compound, theory, remark, calculated gate dielectric bandgap [eV]
a-Hf2Pr2O7/GaN heterojunction, dielectric-dependent PBE0, a learned potential made the glass; 4f levels left out, 5.471
a-Sc0.7Ca0.3O1.35/Si heterojunction, dielectric-dependent PBE0, a learned potential made the glass; this method failed its lab check, 5.758
a-Si0.8Ga0.2O1.9/GaN heterojunction, dielectric-dependent PBE0, a learned potential made the glass, 8.220
a-Sc0.8Nb0.2O1.24N0.31/4H-SiC heterojunction, dielectric-dependent PBE0, a learned potential made the glass, 4.535
a-Al0.6Ta0.4O1.9/Ge heterojunction, dielectric-dependent PBE0, a learned potential made the glass; this method failed its lab check, 6.488
amorphous GaNdO3 on Si, dielectric-dependent PBE0, a learned potential made the glass; this method failed its lab check; 4f levels left out, 5.162
a-Nb0.9Sc0.1O2.4/GaN heterojunction, dielectric-dependent PBE0, a learned potential made the glass, 5.427
a-Sc2O3/InGaSb2 heterojunction, dielectric-dependent PBE0, a learned potential made the glass; this method failed its lab check, 5.777
a-Al0.7Ga0.3O1.5/4H-SiC heterojunction, dielectric-dependent PBE0, a learned potential made the glass, 6.209
a-Si0.7In0.3O1.85/1L MoS2 heterojunction, dielectric-dependent PBE0, a learned potential made the glass; this method failed its lab check, 6.377
amorphous B0.9Be0.1O1.45 on GaN, dielectric-dependent PBE0, a learned potential made the glass, 10.017
a-Er2Mg2O5/GaN heterojunction, dielectric-dependent PBE0, a learned potential made the glass; 4f levels left out, 5.691
a-Y0.6Ti0.4O1.7/SiGe heterojunction, dielectric-dependent PBE0, a learned potential made the glass; this method failed its lab check, 5.473
a-Mg0.9P0.1O1.15/Si heterojunction, dielectric-dependent PBE0, a learned potential made the glass; this method failed its lab check, 6.278
a-B0.8Mg0.2O1.4/InAs heterojunction, dielectric-dependent PBE0, a learned potential made the glass; this method failed its lab check, 8.943
a-Nb0.8Y0.2O2.3/4H-SiC heterojunction, dielectric-dependent PBE0, a learned potential made the glass, 5.303
amorphous ErYO3 on GaN, dielectric-dependent PBE0, a learned potential made the glass; 4f levels left out, 5.421
a-Ca0.8Ge0.2O1.2/SiGe heterojunction, dielectric-dependent PBE0, a learned potential made the glass; this method failed its lab check, 5.321
a-Al0.9Si0.1O1.55/GaAs heterojunction, dielectric-dependent PBE0, a learned potential made the glass; this method failed its lab check, 7.500
amorphous Nb0.6Y0.4O1.8N0.2 on 4H-SiC, dielectric-dependent PBE0, a learned potential made the glass, 4.615
a-Si0.8La0.2O1.16N0.5/Si heterojunction, dielectric-dependent PBE0, a learned potential made the glass; this method failed its lab check, 6.077
a-Sc2O3/1L MoSe2 heterojunction, dielectric-dependent PBE0, a learned potential made the glass; this method failed its lab check, 5.777
a-Sc0.6Ge0.4O1.24N0.31/4H-SiC heterojunction, dielectric-dependent PBE0, a learned potential made the glass, 4.722
a-La2Si2O7/InP heterojunction, dielectric-dependent PBE0, a learned potential made the glass; this method failed its lab check, 6.750
amorphous B1O0.91N0.39 on 4H-SiC, dielectric-dependent PBE0, a learned potential made the glass, 8.110
a-Hf0.5Nb0.5O1.64N0.41/GaN heterojunction, dielectric-dependent PBE0, a learned potential made the glass, 3.782
a-Nd0.7Dy0.3O1.5/InAs heterojunction, dielectric-dependent PBE0, a learned potential made the glass; this method failed its lab check; 4f levels left out, 5.024
a-Ga0.7Ta0.3O1.8/GaN heterojunction, dielectric-dependent PBE0, a learned potential made the glass, 5.653
amorphous Al0.7Zr0.3O1.2N0.3 on Ge, dielectric-dependent PBE0, a learned potential made the glass; this method failed its lab check, 5.180
a-Ga0.7Ba0.3O1.35/4H-SiC heterojunction, dielectric-dependent PBE0, a learned potential made the glass, 5.065
amorphous Zr0.9Si0.1O1.22N0.52 on monolayer MoS2, dielectric-dependent PBE0, a learned potential made the glass; this method failed its lab check, 4.060
a-Lu0.8Hf0.2O1.6/1L WS2 heterojunction, dielectric-dependent PBE0, a learned potential made the glass; this method failed its lab check, 5.814